Calculations on the removal of one surface atom as NbH(g) on initially bare NbN(100), after adsorbing 7.7 H per nm² (0.78 nm² cell) with r2SCAN+rVV10 (remark: not checked against measurements; a rebuilt layer, which a real surface needn't reach; an upper bound) yield a removal energy (at the easiest site found, with any ligands taken from the surface) of 8.47 eV.